Simulation summary

According to LAK on r2SCAN geometries, InAlP$_2$ (P-4m2) at a substitutional C doping level of 1.4×10²¹/cm³ (12.5% of Al positions) (ordered alloy host, neutral periodic dopants, undoped r2SCAN lattice kept, Wyckoff site symmetry m, no SOC) (remark: not checked against measurements; another form is close in energy, and other methods may prefer it; the valence band edge is ill-defined) has a shift on doping of the fourth-lowest level into which the valence band edge splits (majority spin) of 0.611 eV and a spectral weight of the fourth-lowest level into which the valence band edge splits (majority spin) of 21 %.